DFT results

| formula | symmetry | method | fraction of the Wulff shape covered by the predominant {hkl} family [%] | elongation of the crystal's equilibrium form | sphericity of the equilibrium crystal shape | energy of formation of a 5 nm nanocrystal [eV atom⁻¹] |
|---|---|---|---|---|---|---|
| RbHf2Zr2N5 | R-3m, no. 166 | r2SCAN+rVV10 | 53 | 1 | 0.71 | -1.637 |